r²SCAN + SOC run on CuScOS (R-3m) finished: r2SCAN Eg w/ SOC = 1.38 eV
r²SCAN+rVV10 run on telluronevskite (Bi₃TeSe₂) finished: reflectance at a wavelength of 450 nm = 64 %, reflectance at a wavelength of 550 nm = 60 %, reflectance at a wavelength of 633 nm = 55 %, reflectance at a wavelength of 650 nm = 55 %
r²SCAN+rVV10 run on C₂₄H₂₆N₄O₁₄Zn (P1̄) finished: calculated bandgap energy = 1.97 eV
r²SCAN+U run on Rb₃Cu₂NiCl₉ (P3̄m1) finished: electric field gradient Vzz at Cu = 0.05 ×10²¹ V/m², EFG asymmetry parameter η at the Cu site = 0.00, absolute value of the nuclear quadrupole coupling constant of copper = 0.247 MHz, maximum copper nuclear quadrupole resonance (NQR) frequency = 0.123 MHz, electric field gradient Vzz at Ni = 0.01 ×10²¹ V/m²
r²SCAN+rVV10 shifted to the HSE06 gap run on RbBaPaSe4 (I4mm) finished: no(589 nm) = 2.83, refractive index along the c axis at 589 nm = 2.74
HSE06 hybrid DFT run on Cs3Ce2ScTe6 (C2/m) finished: calculated Eg (direct) = 2.49 eV
r2SCAN meta-GGA run on ZrWAl (R3̄m) finished: density of states at the Fermi energy including spin-orbit interaction = 0.56 per eV per atom, SOC-corrected cohesive energy = 5.90 eV/atom
r2SCAN meta-GGA run on Mg3Pd7 (C2/m) finished: palladium 4d density of states at the Fermi energy per eV per palladium atom = 0.65
r²SCAN+rVV10 shifted to the HSE06 gap run on KTlPaCl₆ (P3̄1c) finished: no(589 nm) = 1.71, refractive index along the c axis at 589 nm = 1.68
r²SCAN+rVV10 shifted to the HSE06 gap run on Ba₂InTiSe₅ (Cmc2₁) finished: refractive index at 589 nm for light polarized along a = 2.97, index of refraction along b at a wavelength of 589 nm = 2.66, refractive index along the c axis at 589 nm = 2.63
r2SCAN meta-GGA run on MgPdAl (Pnma) finished: electric field gradient Vzz at Mg = 0.84 ×10²¹ V/m², EFG asymmetry parameter η at the Mg site = 0.65, absolute value of the nuclear quadrupole coupling constant of magnesium = 4.02 MHz, maximum magnesium nuclear quadrupole resonance (NQR) frequency = 1.13 MHz, electric field gradient Vzz at Pd = 4.65 ×10²¹ V/m², EFG asymmetry parameter η at the Pd site = 0.01
r2SCAN meta-GGA run on Hf₄Co (I4/m) finished: atomic volume = 19.8 Å3/atom
r2SCAN meta-GGA run on LaMg₆Ga₂ (P4/mmm) finished: N(EF) = 0.35 per eV per atom
r²SCAN+rVV10 run on C₁₇H₁₁CoN₃O₄ (Pc) finished: E_VBM − E_VBM(opposite spin) = 0.12 eV, opposite-spin conduction band edge above the CBM = 0.06 eV
r2SCAN meta-GGA run on SrPd2In3 (Cmcm) finished: ε′(633 nm) = -5.0, Im(ε) at 633 nm = 19
r²SCAN+rVV10 shifted to the HSE06 gap run on Gd₄OsCl₄ (C2/c) finished: n (λ = 589 nm, E at 13° to a) = 3.14, index of refraction along b at a wavelength of 589 nm = 3.30, n (λ = 589 nm, E at 12° to c) = 3.96